r2SCAN gives the (130) surface of orthorhombic CsZnScTe$_{3}$ (space group Cmcm) a surface energy of 0.25 J/m².
r²SCAN+U+rVV10 predicts that the (331) surface of cubic CuTcO$_{4}$ (space group Fd-3m) has a surface energy of 0.33 J/m².
r2SCAN gives the (111) surface of NiPt6Al (space group P4/mmm) a surface energy of 1.93 J/m².
r2SCAN predicts that the (10-11) surface of hexagonal Ga$_{2}$Nb$_{5}$N$_{4}$ (space group P-6m2) has a surface energy of 2.08 J/m².
r2SCAN predicts that the (011) surface of orthorhombic Sc$_{2}$Fe$_{2}$RuAl (space group Cmcm) has a surface energy of 1.89 J/m².
r2SCAN predicts that the (11-1) surface of monoclinic K$_{3}$HgInTeS$_{3}$ (space group P2$_{1}$/c) (remark: perhaps lowered by a distortion) has a surface energy of 0.23 J/m².
r2SCAN predicts that the (211) surface of KGa3O5 (space group P212121) (remark: may be polar) has a surface energy of 0.94 J/m².
r2SCAN predicts that the (010) surface of orthorhombic BiBO$_{3}$ (space group P2$_{1}$2$_{1}$2$_{1}$) has a surface energy of 0.55 J/m².